Calculated properties

[DD-PBE0 on HSE06 geometries] wurtzite AlN, (Ca_Al–V_N) defect complex, charge +1, spin 1/2, about Cs symmetry, nucleus: Al with 4 N at 1.85 to 1.91 Å, 2.94 Å from the atom with the most spin, mean of 2 alike: quadrupole coupling eQVzz/h of ²⁷Al = -3.94 MHz, net spin on the atom (in its Voronoi cell) = 0.004 electrons
[PBEsol on HSE06 geometries] α-Al2O3, (Cl_O–F_O) defect complex, charge -1, spin 1/2, about C1 symmetry, nucleus: Al with 5 O at 1.83 to 2.14 Å, 2.48 Å from the atom with the most spin (remark: this charge is never the stable one): quadrupole coupling eQVzz/h of ²⁷Al = -11.9 MHz, net spin on the atom (in its Voronoi cell) = 0.143 electrons